Simulation summary

pair of neutral Ca and Tc atoms in vacuum, lowest-lying state found, taken as positive with the positive pole at Tc
functional: scalar-relativistic r2SCAN
dipole moment (0.6 Å apart): -1.67 D
dipole moment (0.7 Å apart): -1.31 D
dipole moment (0.8 Å apart): -0.82 D
dipole moment (0.9 Å apart): 0.82 D
dipole moment (1 Å apart): 1.50 D
dipole moment (1.1 Å apart): 1.09 D

2H-MoS₂ (P63/mmc) with a substitutional As_S density of 3.7×10²⁰ cm⁻³ (1% of the S sublattice), bulk layered compound, periodic impurities in the neutral charge state, lattice vectors from r2SCAN+rVV10 before doping, SOC off
functional: LAK on r2SCAN+rVV10 geometries
remark: not checked against measurements
Fermi level below the valence band edge (undoped host with as many holes in jellium): 0.243 eV